Ba$_2$AgP (R$\bar{3}$m, No. 166) | DFT (r2SCAN) | cell volume per atom 38.7 A^3/atom
SrLa$_3$Al$_2$Ir$_2$O$_{12}$ (R$\bar{3}$, No. 148) | DFT (r2SCAN) | calculated energy band gap 0.00 eV
Zr$_3$Pb$_2$C$_2$ (R$\bar{3}$m, No. 166) | DFT (r2SCAN) | D$_{calc}$ 8.89 g/cm^3 | cohesive energy 6.11 eV per atom | density of states at the Fermi level 0.302 per eV per atom
Au5Bi2Sb4 (P-3m1), (01-16) surface | DFT-LDA | E$_{surf}$ 0.62 J m-2
MoTc$_2$Al (Fm$\bar{3}$m, No. 225) | DFT (r2SCAN) | D$_{calc}$ 9.14 g/cm^3 | ΔE vs. competing phases 49 meV atom⁻¹ | cohesive energy 5.73 eV per atom | density of states at the Fermi level 0.74 per eV per atom
MgUHf$_{22}$O$_{24}$N$_{16}$ (Pm, No. 6) | r2SCANh | ΔE$_f$ -2.94 eV per atom
Al7RuSi16O42(O2)3 (P1) | r2SCAN+rVV10 (remark: the magnetic order is undecided) | magnetization M 0.04 μ_B/atom
CdIn$_2$SiN$_4$ (Pmn2$_1$, No. 31) | a fit to the RPA's screening (on r2SCAN's bands) | range-separation parameter μ 1.37 Å⁻¹